Task: estimate the PET-OMat-S (machine-learned potential) result for Mo4Re (I4/m) (remark: without LO-TO splitting).
Answer: ω$_{max}$(Γ) 243 1/cm

Q: What does PET-OMat-S (machine-learned potential) give for Al$_{2}$Y$_{3}$Zn$_{4}$ (No. 12) (remark: without LO-TO splitting)?
A: The ω$_{max}$(Γ) is 290 1/cm.

Q: What does r2SCAN+D3(BJ) give for C14H14N4O6 (P-1) (remark: without LO-TO splitting)?
A: The ω$_{max}$(Γ) is 3455 1/cm.

Q: What does DFT-PBEsol give for ordered Sc$_{0.4}$Al$_{0.4}$Ga$_{0.2}$N (No. 166) (remark: without LO-TO splitting)?
A: The ω$_{max}$(Γ) is 742 1/cm.

Q: What does DFT-r2SCAN give for CV$_{2}$ (No. 164) (remark: without LO-TO splitting)?
A: The ω$_{max}$(Γ) is 685 1/cm.

Task: estimate the SevenNet-l3i5 (machine-learned potential) result for Mg$_{2}$O$_{8}$SrTa$_{2}$ (No. 160) (remark: without LO-TO splitting).
Answer: ω$_{max}$(Γ) 1026 1/cm

Task: estimate the PET-OMat-S (machine-learned potential) result for AgCoNiRh (No. 35) (remark: without LO-TO splitting).
Answer: ω$_{max}$(Γ) 263 1/cm

Q: What does PET-OMat-S (machine-learned potential) give for Br$_{2}$CdCl$_{2}$K$_{2}$ (No. 139) (remark: without LO-TO splitting)?
A: The ω$_{max}$(Γ) is 226 1/cm.

Task: estimate the DFT-PBEsol result for NiV (No. 141) (remark: without LO-TO splitting).
Answer: ω$_{max}$(Γ) 278 1/cm

Task: estimate the MACE-MPA-0 (machine-learned potential) result for BaMnO$_{8}$S$_{2}$ (No. 148) (remark: without LO-TO splitting).
Answer: ω$_{max}$(Γ) 1099 1/cm

Task: estimate the DFT-HSE06 result for BaCa2Sn (Cmcm) (remark: without LO-TO splitting).
Answer: ω$_{max}$(Γ) 177 1/cm

Q: What does MACE-MPA-0 (machine-learned potential) give for FeGaMnTi (No. 215) (remark: without LO-TO splitting)?
A: The ω$_{max}$(Γ) is 273 1/cm.

Task: estimate the DFT-PBEsol result for Ge$_{2}$IrNi$_{2}$Ti (No. 99) (remark: without LO-TO splitting).
Answer: ω$_{max}$(Γ) 306 1/cm

Task: estimate the SevenNet-0 (machine-learned potential) result for Co$_{3}$Ni$_{2}$PdPt$_{2}$ (No. 47) (remark: without LO-TO splitting).
Answer: ω$_{max}$(Γ) 229 1/cm

Q: What does rVV10 give for C$_{10}$H$_{6}$As$_{4}$S$_{4}$ (No. 69) (remark: without LO-TO splitting)?
A: The ω$_{max}$(Γ) is 3087 1/cm.

Q: What does SevenNet-l3i5 (machine-learned potential) give for B$_{6}$LuMn$_{2}$ (No. 71) (remark: without LO-TO splitting)?
A: The ω$_{max}$(Γ) is 962 1/cm.